DFT results

[DFT (r2SCAN)] TaW2Mo (10-1) (P1): specific surface energy = 3.26 J/m²
[DFT (r2SCAN)] Sr2InAlO5 (110) (Ima2) (remark: may be polar): specific surface energy = 1.41 J/m²
[r2SCAN+rVV10] PbVO3(OH) (P-1), (010) slab: specific surface energy = 0.29 J/m²
[DFT (r2SCAN)] LaIr2Ga3 (010) (Cmcm): specific surface energy = 1.14 J/m²
[DFT (r2SCAN)] ScNbFeAl3 (11-20) (P-3m1): specific surface energy = 1.85 J/m²
[DFT (r2SCAN)] Ti2TcFe (112) (P4/mmm): specific surface energy = 2.66 J/m²
[DFT (r2SCAN)] Mo3Ge2Si4 (Immm), (130) surface: specific surface energy = 2.14 J/m²
[DFT (r2SCAN)] SnSi9 (10-3) (P2_1): specific surface energy = 1.20 J/m²
[DFT (r2SCAN)] TaCoB3 (010) (Cmcm), treated as non-magnetic: specific surface energy = 2.60 J/m²
[DFT (r2SCAN)] NaBaHfTaO6 (211) (F-43m): specific surface energy = 1.43 J/m²
[DFT (r2SCAN)] AgAl2 (Fm-3m), (111) surface: specific surface energy = 1.09 J/m²
[r2SCAN+rVV10] antimony(III) azide (11-26) (R-3): specific surface energy = 0.21 J/m²
[DFT (r2SCAN)] Ti2ON2 (11-3) (P1): specific surface energy = 1.22 J/m²
[r2SCAN+rVV10] Cu2HfI6 (110) (P2_1/c): specific surface energy = 0.17 J/m²
[r2SCAN+U] NiV2O6 (C2/m), (10-1) surface: specific surface energy = 0.62 J/m²
[DFT (r2SCAN)] karrooite (magnesium dititanate) (Cmcm), (100) slab: specific surface energy = 1.00 J/m²
[DFT (r2SCAN)] MnCoGe2 (001) (P2_1): specific surface energy = 1.02 J/m²
[DFT (r2SCAN)] Ta2Co3Al (10-12) (P6_3/mmc): specific surface energy = 2.80 J/m²
[DFT (r2SCAN)] spinel Li2ZnMn3O8 (100): specific surface energy = 1.18 J/m²
[DFT (r2SCAN)] TaW2Mo2 (112) (P4/nmm): specific surface energy = 3.52 J/m²
[DFT (r2SCAN)] Ba3SrRu2O9 (10-14) (P6_3/mmc): specific surface energy = 0.91 J/m²
[r2SCAN+rVV10] LiMg2InTe4 (I-42m), (110) surface: specific surface energy = 0.45 J/m²
[DFT (r2SCAN)] Cu2InAlSe2S2 (100) (P1): specific surface energy = 0.47 J/m²
[DFT (r2SCAN)] Hf2Ta2C3N (100) (P4/mmm): specific surface energy = 1.67 J/m²